Simulation summary

compound & symmetry & case & theory & remark & result & measured \\
\hline
monoclinic Be2Ge2P3Sb & C2, no. 5 & same cell size and shape as Be2Ge2P3As & DFT-PBEsol & - & G_H 59.83 GPa; Young's modulus (Voigt–Reuss–Hill average) 150.0 GPa; ν_VRH 0.254; speed of sound (longitudinal, polycrystalline) 6.416 km/s; polycrystalline transverse sound velocity 3.686 km/s & - \\
tetragonal TiRu5Al4 & P4/mmm, no. 123 & external pressure of 10 GPa & hybrid DFT (HSE06) & - & density of states within about 0.2 eV of the Fermi energy 0.416 states/eV per atom & - \\
NiPdGe2O8 & Imm2 & - & hybrid DFT (HSE06) & doubtful & theoretical smallest direct gap 1.218 eV & - \\
tetragonal Li2BeSnSe4 & I-4, no. 82 & external pressure of 0.5 GPa & hybrid DFT (HSE06) & - & volume per atom 22.6 Å^3/atom & - \\
cubic VNi7 & Fm-3m, no. 225 & - & DFT (r2SCAN) & doubtful & ΔH_f -0.05 eV per atom & - \\
orthorhombic HfZr2N & Immm, no. 71 & biaxially strained by +1.5% in the (001) plane & DFT (r2SCAN) & - & volume per atom 18.5 Å^3/atom & - \\
tetragonal K2Al3 & I4/mmm, no. 139 & - & DFT-PBEsol & doubtful: the gap is so narrow that the bands may be crossed or inverted & theoretical VBM–CBM gap 0.13 eV & - \\
AuBe5-type UNi5 & - & biaxially strained by +1.5% in the (111) plane & DFT (r2SCAN) & - & length of lattice vector a 6.733 angstrom; ρ_calc 11.57 g cm⁻³; mean nearest-neighbour distance 2.483 angstrom; distance from uranium to the closest atom in its first coordination shell 2.771 angstrom; largest U–ligand distance in the first coordination shell 2.938 angstrom; out-of-plane strain ε_⊥ for the (111) orientation -1.350 % & unstrained UNi5 (F-43m): density = 11.3 g/cm³; unstrained UNi5 (UNi5 type (AuBe5 type), cubic, F-43m): a = 6.78 Å (X-ray diffraction) \\
M-yttrium niobate & - & - & DFT (r2SCAN) & - & theoretical smallest direct gap 4.286 eV & optical gap = 4.1 eV (absorbance spectrum) \\
tetragonal Ga5H9 & I4mm, no. 107 & external pressure of 0.5 GPa & G0W0+BSE & - & binding energy of the lowest Q = 0 exciton 0.578 eV; spectral position of the lowest-energy bright exciton 3.488 eV; strong-absorption onset (α = 10 μm⁻¹) 3.396 eV; reflectance at 589 nm 13.12 %; refractive index at 589 nm 2.136 & - \\
ZrTiTe4 & P2/m & +1.2% biaxial strain in the (100) plane & rev-vdW-DF2 & - & theoretical VBM–CBM gap 0.00 eV & - \\
hexagonal CaMgPH & P6_3mc, no. 186 & - & DFT-PBEsol & - & volume per atom 18.2 Å^3/atom & - \\